First-principles data

Formula & Symmetry & System & Theory & Remark & Result \\
\hline
monoclinic Co3CuNi4 & #8 & (001) in-plane biaxial strain of -3% & MACE-MPA-0 (machine-learned potential) & - & energy relative to the unstrained cell 28.22 meV/atom; mean in-plane stress, positive in tension -14.41 GPa \\
rhombohedral HfSnSi4CGe5 & #146 & - & DFT-PBEsol & - & volume 19.5 Å³/atom \\
PtAuNiGa & P4/nmm & - & DFT-PBEsol & - & computed band gap 0.00 eV \\
monoclinic YScO4 & #8 & (001) in-plane biaxial strain of +0.5% & DFT (r2SCAN) & doubtful & hole mass (harmonic mean over directions) 1.888 m_e \\